PBEsol + non-self-consistent spin-orbit coupling on rescaled r²SCAN geometries predicts that a freestanding 0.77-nm-thick (100)-oriented thin film of Ir (iridium) (space group Fm-3m) (4 layers of atoms, upper face decorated with ordered nitrogen adatoms (6.7 nm⁻²), J ∥ [001], T = 300 K) (remark: not checked against measurements) has a ballistic conductance divided by width (G_b/W) of 12.3 G₀/nm, an area-normalized ballistic conductance of 1.24 ×10¹⁵ S/m², a (G_bal/A)/(G_bal/A)_bulk of 0.636, a ratio of electrical conductivity to that of the bulk for a common constant relaxation time of 0.353 and a fraction of the adsorbate-free film's ballistic conductance along the same lattice direction of 0.673.

PBEsol on rescaled r²SCAN geometries gives a free-standing 0.63 nm thick (100) film of Mo (space group Im-3m) (4 atomic layers, with 10.1 N atoms/nm² adsorbed in an ordered layer on the top face, 300 K, current along [001]) (remark: not checked against measurements; functionals differ widely on its moments) a ballistic conductance divided by width (G_b/W) of 11.2 G₀/nm, an area-normalized ballistic conductance of 1.38 ×10¹⁵ S/m², a (G_bal/A)/(G_bal/A)_bulk of 1.05, a ratio of electrical conductivity to that of the bulk for a common constant relaxation time of 0.524, a percentage of ballistic conductance carried by majority-spin electrons of 54 % and a fraction of the adsorbate-free film's ballistic conductance along the same lattice direction of 0.996.